* triclinic F30GeHfMg4Sn4 [P1, no. 1]: DFT (r2SCAN) net spin moment 0.00 μ_B/atom
* cubic AlBaO6SbSr [F-43m, no. 216]: DFT (r2SCAN) net spin moment 0.00 μ_B/atom
* β-krypton difluoride: r²SCAN+rVV10 net spin moment 0.00 μ_B/atom
* Pb7PtAl16Se16S16 [C2]: HSEsol net spin moment 0.00 μ_B/atom
* trigonal In7Lu27N35Zr [P3, no. 143]: DFT (r2SCAN) net spin moment 0.00 μ_B/atom
* rhombohedral CHfMg2N4Ti2 [R-3m, no. 166]: DFT (r2SCAN) net spin moment 0.00 μ_B/atom
* CeCo2Si2 [I4/mmm]: DFT (r2SCAN) net spin moment 0.09 μ_B/atom
* trigonal Ag37Bi2 [P-3, no. 147]: DFT (r2SCAN) net spin moment 0.00 μ_B/atom
* hexagonal RhSnY [P-62m, no. 189]: DFT (r2SCAN) net spin moment 0.00 μ_B/atom
* Mn3GaC [Cmcm]: DFT (r2SCAN) net spin moment 1.68 μ_B/atom [experiment: Mn3GaC (cubic perovskite, Pm-3m): saturation moment per atom = 0.852 μB (ferromagnetic cubic phase)]
* cubic Ca3SnTe4 [Pm-3m, no. 221]: r²SCAN+rVV10 net spin moment 0.00 μ_B/atom
* cubic MgPt2Ti [Fm-3m, no. 225]: DFT (PBEsol) net spin moment 0.00 μ_B/atom
* Sc3Ti3C4 [Cm]: DFT (r2SCAN) net spin moment 0.00 μ_B/atom
* monoclinic neodymium iridate [P21, no. 4]: DFT (r2SCAN) (remark: 4f moments left out; the magnetic order is undecided) net spin moment 0.18 μ_B/atom
* cubic BiCa3I3 [I4132, no. 214]: r²SCAN+rVV10 net spin moment 0.00 μ_B/atom
* trigonal Al2Ga4O9 [P-3c1, no. 165]: hybrid DFT (HSE06) net spin moment 0.00 μ_B/atom